Computed values

Ir4Rh6Ni3Pt [P1] / r²SCAN / average distance from Ni to its 12 nearest neighbors 2.655 Å
RhCo2NiAg2 [#1] / PBEsol / average distance from Ni to its 12 nearest neighbors 2.610 Å
CuNi5Ag6Al4 [#42] / r²SCAN / average distance from Ni to its 12 nearest neighbors 2.690 Å
MnPd4Cu2Ni2 [Imm2] / PBEsol / average distance from Ni to its 12 nearest neighbors 2.606 Å
MgPt4Ni3Pd [#42] / PBEsol / average distance from Ni to its 12 nearest neighbors 2.655 Å
MnPd4Cu3Ni [#42] / PBEsol / average distance from Ni to its 12 nearest neighbors 2.613 Å
Cr2Co2Ni3Pt [Fmmm] / PBEsol (remark: doubtful) / average distance from Ni to its 12 nearest neighbors 2.519 Å
Fe5Co3NiPd [#8] / r²SCAN / average distance from Ni to its 12 nearest neighbors 2.605 Å / average distance from Pd to its 12 nearest neighbors 2.637 Å
Mg4NiRhCo2Sb4 [#23] / r²SCAN / average distance from Ni to its 12 nearest neighbors 2.800 Å
Co4Ni5Pt [#38] / r²SCAN / average distance from Ni to its 12 nearest neighbors 2.510 Å
Ir2NiRu5Cu4 [Cm] / PBEsol / average distance from Ni to its 12 nearest neighbors 2.613 Å / average distance from Ru to its 12 nearest neighbors 2.624 Å
Ir2CoNiRh2Al8 [#44] / r²SCAN / average distance from Ni to its 12 nearest neighbors 2.643 Å
Mn4CoNi3 [#42] / PBEsol (remark: not the ground state; doubtful) / average distance from Ni to its 12 nearest neighbors 2.437 Å
CuNi2Ag3Al2 [#25] / r²SCAN / average distance from Ni to its 12 nearest neighbors 2.705 Å
Ni5Ru3 [#38] / r²SCAN / average distance from Ni to its 12 nearest neighbors 2.545 Å
Ni2Pt2TiSi3 [P2] / r²SCAN / average distance from Ni to its 12 nearest neighbors 2.662 Å / average distance from Pt to its 12 nearest neighbors 2.671 Å
Ta2RuCo3Ni2 [Cmmm] / r²SCAN / average distance from Ni to its 12 nearest neighbors 2.602 Å
Mn3Fe6Co2Ni4 [#2] / PBEsol (remark: doubtful) / average distance from Ni to its 12 nearest neighbors 2.451 Å
TaNi3Pd3Al [#42] / r²SCAN / average distance from Ni to its 12 nearest neighbors 2.654 Å
Ru2Ni3Pt5Pd2 [#44] / PBEsol / average distance from Ni to its 12 nearest neighbors 2.673 Å
ZrNiPt7 [Fmm2] / r²SCAN / average distance from Ni to its 12 nearest neighbors 2.758 Å
Ti4W4Co4Ni3Pt [#71] / r²SCAN / average distance from Ni to its 12 nearest neighbors 2.642 Å